Computed values

| Formula | Symmetry | Case | Functional | Remark | Result |
|---|---|---|---|---|---|
| Pb2WReO6 | Fm-3m | - | PBEsol | - | formation energy -1.44 eV/atom |
| rhombohedral AlCu | R-3m | - | RPBE+D3 | - | electronic DOS in a window of about ±0.2 eV centered on the Fermi energy 0.331 states/eV per atom; mean Fermi speed 9.315 10⁵ m/s |
| monoclinic SnSi7 | Pm | - | B3PW91 | - | calculated band gap 0.99 eV |
| monoclinic CaHfPd4P4 | C2/m | - | PBE | - | cell volume per atom 16.9 Å³/atom |
| monoclinic TaNbP2 | Cm | - | MACE-MPA-0 (machine-learned potential) | - | shear modulus (VRH average) 112.5 GPa; E_Hill 282.5 GPa; Poisson's ratio ν_H in the Hill approximation 0.256; polycrystalline longitudinal sound velocity 6.167 km/s; polycrystalline transverse sound velocity 3.533 km/s; Debye temperature derived from elastic moduli 469.0 K |
| TiMoN2 | R-3m | at 3 GPa | r²SCAN | - | cell volume per atom 9.7 Å³/atom |
| monoclinic Sc3In2Al3N8 | Cm | (010) in-plane biaxial strain of +0.75% | PBE | doubtful | m_e* 1.56 m_0 |
| trigonal Ge2As2Te5 | P-3m1 | ε_[11-20] = +1.5%, uniaxial | HSE06@PBE | doubtful: the k-points may have missed a band edge, or a crossing of bands | calculated band gap 0.50 eV |
| cubic TaZn2 | Fd-3m | - | PET-MAD-S 1.6 (machine-learned potential) | - | formation energy -0.17 eV/atom |
| rhombohedral ZnNi3O4 | R-3m | +2% (0001) biaxial strain, out-of-plane dimension fixed | mBJ | - | magnetic moment per atom 0.00 μB/atom |
| monoclinic BiSb3S2Te4 | Cm | - | PET-MAD-S 1.6+D3(BJ) (machine-learned potential) | - | bulk elastic modulus 32 GPa |
| InGa2Sb3Te9 | - | sheet | PBEsol | doubtful | vacuum work function 4.99 eV |